Computed values

DFT-r2SCAN gives Co2Hf3Rh (space group P4/mmm, tetragonal) (remark: doubtful) a largest local spin magnetic moment μ_spin of 1.416 Bohr magnetons.
DFT-r2SCAN predicts that CoCuNiSi (space group F-43m, cubic) (remark: doubtful) has a largest local spin magnetic moment μ_spin of 1.137 Bohr magnetons.
DFT-HSE06 gives the (100) surface of IrCo5Ni (space group I4mm) (5.1 Å film) (remark: doubtful: the cells may differ in a second way, such as a distortion that only some of them made, so their differences needn't come from the stated change) a largest local spin magnetic moment μ_spin of 2.283 Bohr magnetons.
DFT-r2SCAN predicts that NbO4V (space group P2/c, monoclinic) has a largest local spin magnetic moment μ_spin of 1.595 Bohr magnetons.
r2SCAN+D3(BJ) gives perovskite O3TiY a largest local spin magnetic moment μ_spin of 0.712 Bohr magnetons. In experiments on it, the ordered moment is 0.77 μB (powder, for Ti, low temperature, neutron diffraction).
DFT-PBEsol gives a neutral Sc vacancy in a sheet of ScInS3 (20-atom cell) (remark: doubtful: the cell, or its vacuum, may be too small for this result) a largest local spin magnetic moment μ_spin of 0.335 Bohr magnetons.
DFT-PBEsol gives F8Mn3Zn (space group C222, orthorhombic) (remark: not the ground state) a largest local spin magnetic moment μ_spin of 4.381 Bohr magnetons.
r2SCAN+D3(BJ) gives a two-dimensional structure of Cl3V (space group P-31m, trigonal) (1 layer) a largest local spin magnetic moment μ_spin of 1.815 Bohr magnetons.